Computed values

When Ba2ZnCd3O6 (C2) is calculated with PBEsol, the highest Γ-point phonon frequency of the simulation cell is 552.1 cm-1.
We ran PET-OMat-S (machine-learned potential) on Ag2AuTeSe3Br (Cm) and found that its highest Γ-point phonon frequency of the simulation cell is 205.3 cm-1 and its mixing enthalpy with respect to R3m Ag<sub>3</sub>TeSe<sub>3</sub>Br and R3m Au<sub>3</sub>TeSe<sub>3</sub>Br is 1.116 meV atom⁻¹.
When AlGaSb<sub>2</sub>O<sub>8</sub> (P2, monoclinic) is calculated with r²SCAN, the highest Γ-point phonon frequency of the simulation cell is 794.2 cm-1 and the mixing enthalpy with respect to P2/c AlSbO<sub>4</sub> and P2/c GaSbO<sub>4</sub> is 3.242 meV atom⁻¹.
We ran r²SCAN on Zn3PbTe4 (P-43m) and found that its highest Γ-point phonon frequency of the simulation cell is 155.6 cm-1 and its mixing enthalpy with respect to F-43m ZnTe and F-43m PbTe is 96.56 meV atom⁻¹.
When GaAl<sub>3</sub>SbAs<sub>3</sub> (Pmm2, orthorhombic) is calculated with r²SCAN, the highest Γ-point phonon frequency of the simulation cell is 373.5 cm-1 and the mixing enthalpy with respect to Pmm2 GaAl<sub>3</sub>As<sub>4</sub> and Pmm2 GaAl<sub>3</sub>Sb<sub>4</sub> is 13.66 meV atom⁻¹.
When BaMnSO (P2<sub>1</sub>/m, monoclinic) (cell parameters taken from BaCoSO) is calculated with HSE06, the highest Γ-point phonon frequency of the simulation cell is 655.6 cm-1.
We ran vdW-DF2 on ZnCdOS (Cc) and found that its highest Γ-point phonon frequency of the simulation cell is 435.3 cm-1 and its mixing enthalpy with respect to I-42d Cd<sub>2</sub>OS and I-42d Zn<sub>2</sub>OS is 2.363 meV atom⁻¹.
When TlSeO3F (P21/m) is calculated with SevenNet-l3i5 (machine-learned potential), the highest Γ-point phonon frequency of the simulation cell is 763.4 cm-1.
We ran r²SCAN on NiO (R-3m, rhombohedral) (-2% uniaxial deformation along [1-100]) and found that its highest Γ-point phonon frequency of the simulation cell is 523.8 cm-1, its largest local spin magnetic moment μ<sub>spin</sub> is 1.588 Bohr magnetons, its E<sub>strained</sub> − E<sub>unstrained</sub> is 2.719 meV atom⁻¹ and its uniaxial stress σ (positive in tension) is -4.818 GPa. Experiment gives unstrained NiO (rhombohedral, R-3m) an ordered moment of 2 μB (for Ni, neutron diffraction).
We ran HSE06 on WS<sub>3</sub> (P4/ncc, tetragonal) (remark: doubtful: it relaxed to a cell whose proportions differ from the given one's by over 8%) and found that its highest Γ-point phonon frequency of the simulation cell is 568.4 cm-1.
When cubic double perovskite WMnSr2O6 (Fm-3m, #225) is calculated with PBEsol (remark: doubtful), the highest Γ-point phonon frequency of the simulation cell is 777.6 cm-1.
When Ta4ZrNb (P2/m) is calculated with PET-OMAD-S (machine-learned potential), the highest Γ-point phonon frequency of the simulation cell is 173.3 cm-1 and the mixing enthalpy with respect to I4/mmm Ta<sub>2</sub>Nb and I4/mmm Ta<sub>2</sub>Zr is 21.04 meV atom⁻¹.
We ran HSE06+D3(BJ) on LaFCl<sub>2</sub> (R3m, rhombohedral) and found that its highest Γ-point phonon frequency of the simulation cell is 374.8 cm-1.
When MoCo<sub>3</sub> (Pm-3m, cubic) is calculated with SevenNet-l3i5 (machine-learned potential), the highest Γ-point phonon frequency of the simulation cell is 307.5 cm-1.
When ZnSiP<sub>2</sub> (P-4m2, tetragonal) is calculated with PBEsol, the highest Γ-point phonon frequency of the simulation cell is 504.3 cm-1.
We ran r²SCAN on Al<sub>2</sub>Si<sub>2</sub>O<sub>7</sub> (C2/m, monoclinic) and found that its highest Γ-point phonon frequency of the simulation cell is 1276 cm-1.
When BaAg<sub>3</sub>Pb (Fmm2, orthorhombic) is calculated with SevenNet-0 (machine-learned potential) (remark: doubtful: it relaxed to a cell whose proportions differ from the given one's by over 8%), the highest Γ-point phonon frequency of the simulation cell is 138.4 cm-1.
When KAgZn<sub>3</sub>SO<sub>3</sub> (Cm, monoclinic) is calculated with r²SCAN, the highest Γ-point phonon frequency of the simulation cell is 628.6 cm-1.
When IrC<sub>2</sub> (Immm, orthorhombic) (cell parameters taken from IrB<sub>2</sub>) is calculated with MACE-MPA-0 (machine-learned potential) (remark: doubtful: it relaxed to a cell whose proportions differ from the given one's by over 8%), the highest Γ-point phonon frequency of the simulation cell is 1215 cm-1.
We ran B3LYP on BN (F-43m) and found that its highest Γ-point phonon frequency of the simulation cell is 1168 cm-1.
We ran r²SCAN on Rb2Na4Ag2S3O (Pm) and found that its highest Γ-point phonon frequency of the simulation cell is 554.6 cm-1.
We ran r2SCAN+D4 on zinc-blende CdS (F-43m, cubic) and found that its highest Γ-point phonon frequency of the simulation cell is 290.9 cm-1.
We ran PET-OMAD-S (machine-learned potential) on Au5Sn (C2/m) and found that its highest Γ-point phonon frequency of the simulation cell is 134.9 cm-1.
When Hg2MgZn3S4Se2 (Pm) is calculated with PBEsol, the highest Γ-point phonon frequency of the simulation cell is 343.4 cm-1 and the mixing enthalpy with respect to R3m HgZn<sub>2</sub>S<sub>2</sub>Se and R3m HgMg<sub>2</sub>S<sub>2</sub>Se is 5.036 meV atom⁻¹.
When Ga<sub>3</sub>BN<sub>4</sub> (P6<sub>3</sub>mc, hexagonal) is calculated with PBEsol, the highest Γ-point phonon frequency of the simulation cell is 882.8 cm-1 and the mixing enthalpy with respect to P63mc GaN and P63mc BN is 139.3 meV atom⁻¹.
When BeZnTeSe (P1, triclinic) is calculated with PBEsol (remark: doubtful: it relaxed to a cell whose proportions differ from the given one's by over 8%), the highest Γ-point phonon frequency of the simulation cell is 478.8 cm-1 and the mixing enthalpy with respect to R3m BeZnTe<sub>2</sub> and R3m BeZnSe<sub>2</sub> is 35.34 meV atom⁻¹.
When ScGeSe3 (R-3) is calculated with r2SCAN+D3(BJ), the highest Γ-point phonon frequency of the simulation cell is 331.6 cm-1.
We ran r²SCAN on Rb<sub>3</sub>ClBr<sub>2</sub> (Immm, orthorhombic) and found that its highest Γ-point phonon frequency of the simulation cell is 123.2 cm-1.
We ran r2SCAN+D3(BJ) on SbSeBr (P3m1, trigonal) and found that its highest Γ-point phonon frequency of the simulation cell is 213.8 cm-1.
We ran LDA on Ga4As3P (Amm2) and found that its highest Γ-point phonon frequency of the simulation cell is 372.4 cm-1 and its mixing enthalpy with respect to P42/mnm GaAs and P42/mnm GaP is 4.681 meV atom⁻¹.
When TiS<sub>3</sub> (P2<sub>1</sub>/m, monoclinic) is calculated with LDA (remark: doubtful: differences from other cells or methods may come from unequal k-meshes, smearings or other settings), the highest Γ-point phonon frequency of the simulation cell is 520.0 cm-1.
When Ag<sub>2</sub>HgSnSe<sub>3</sub>S (Cm, monoclinic) is calculated with PBEsol, the highest Γ-point phonon frequency of the simulation cell is 304.1 cm-1 and the mixing enthalpy with respect to I-42m Ag<sub>2</sub>HgSnS<sub>4</sub> and I-42m Ag<sub>2</sub>HgSnSe<sub>4</sub> is 0.817 meV atom⁻¹.